Computed values

## BiZr2O2 (101) surface in I4/mmm, No. 139, Zr termination above O
r2SCAN results
isotropic surface stress f (tensile positive): -0.4 N/m

## La3Pd4 (10-11) surface in R-3, No. 148, a half-occupied layer of Pd termination above Pd and La
r2SCAN results
WF: 2.77 eV

## PuPt2In7 (001) surface in I4/mmm, No. 139, PuIn termination above 2 In
r2SCAN results
WF: 2.82 eV

## SrCa3Hf4O12 in Pm, No. 6, point defect V_{Ca}, 1b lattice site, (x, y, z) = (0.5, 0.5, 0.41), growth limit where this defect forms most easily
r2SCAN with HSE06 band edges results
defect formation energy at the valence band maximum (q = +4): 1.04 eV
defect formation energy at the valence band maximum (q = +2): 1.68 eV
defect formation energy at the valence band maximum (q = +1): 2.90 eV
defect formation energy at the valence band maximum (q = 0): 4.21 eV
defect formation energy at the valence band maximum (q = -1): 4.85 eV
defect formation energy at the valence band maximum (q = -2): 6.19 eV

## Ruddlesden-Popper Sr3Mn2O7 (001) surface, O termination above Sr, from the bulk band edges
r2SCAN+U results
E_vac − E_CBM: 2.59 eV

## Al8SbAs7 in F-43m, No. 216, point defect Cr_{Al}, site 16e, (x, y, z) = (0.13, 0.13, 0.13), μ limit with the lowest defect E_form
r2SCAN with HSE06 band edges results
ΔHf (EF = E_VBM + Eg/2): 1.44 eV

## Y3Mn2Sb3O14 (10-14) surface in R-3m, No. 166, a half-occupied layer of O termination above 2 O and YMn2Sb, from the bulk band edges
r2SCAN+U results
E_vac − E_CBM: 3.32 eV

## YbCu4Cd in F-43m, (110) surface, ending in YbCu2Cd over 2 Cu
r2SCAN results
WF: 3.29 eV

## Ca2PtSnO6 in P21/c, No. 14, point defect V_{Pt}
r2SCAN with HSE06 band edges results
remark: further charges may be stable
charge-state transition level (2+/0) referenced to the VBM: 0.26 eV
charge-state transition level (2+/0) under the CBM: 2.49 eV
charge-state transition level (0/3−) referenced to the VBM: 0.84 eV
charge-state transition level (0/3−) under the CBM: 1.92 eV
charge-state transition level (3−/4−) referenced to the VBM: 1.14 eV
charge-state transition level (3−/4−) under the CBM: 1.62 eV

## TiO(SO4) in Pnma, (001) surface, ending in O over Ti
r2SCAN results
surface energy σ: 1.07 J m⁻²

## strontium thiocyanate in C2/c, No. 15, point defect S_{i}
r2SCAN with HSE06 band edges results
charge-state transition level (2+/+) referenced to the VBM: 0.36 eV
charge-state transition level (2+/+) under the CBM: 4.65 eV
charge-state transition level (+/0) referenced to the VBM: 0.60 eV
charge-state transition level (+/0) under the CBM: 4.40 eV
charge-state transition level (0/−) referenced to the VBM: 3.24 eV
charge-state transition level (0/−) under the CBM: 1.77 eV

## rock-salt lead monotelluride (111) surface in Fm-3m, No. 225, a half-occupied layer of Pb termination above Te, from the bulk band edges
r2SCAN+rVV10 results
IP: 4.27 eV
experimental value: PbTe (Fm-3m): ionisation energy = 5 eV (photoemission threshold)

## Zn4Se3S in R3m, Se vacancy, site 3a at 0 0 0.81
DD-RSH-CAM results
remark: further charges may be stable
charge-state transition level (2+/0) referenced to the VBM: 1.75 eV
charge-state transition level (2+/0) under the CBM: 1.34 eV
charge-state transition level (0/2−) referenced to the VBM: 2.92 eV
charge-state transition level (0/2−) under the CBM: 0.18 eV

## Sr6GaN5 (0001) surface in P63/mcm, No. 193, a half-occupied layer of Sr termination above 2 N, from the bulk band edges
r2SCAN results
remark: The ionisation energy lies outside the usual range, so it may be wrong
E_vac − E_CBM: 1.79 eV

## Na2AuSb in Cmcm, No. 63, point defect Cr_{Na}
HSE06 results
charge-state transition level (+/0) referenced to the VBM: 0.15 eV
charge-state transition level (+/0) under the CBM: 0.52 eV

## CoAl6 (001) surface in Cmcm, No. 63, a half-occupied layer of Al termination above Al
r2SCAN results
change in distance of the outermost Al atoms from the slab midplane on relaxation: -0.01 Å